Simulation summary

LDA gives P replacing Si (site 1 of 15) in ordered Ge0.0625Si0.9375 (P3m1) (1 of 45 replaced) (remark: doubtful: it includes the strain energy of another functional's geometry) an energy of substitution of 0.20 eV.
BLYP gives Cl substituting for S (site 2 of 2) in SnPtS2Se2 (P3m1) (1 in 8) (remark: doubtful: it includes the strain energy of another functional's geometry) an energy of substitution of -0.69 eV.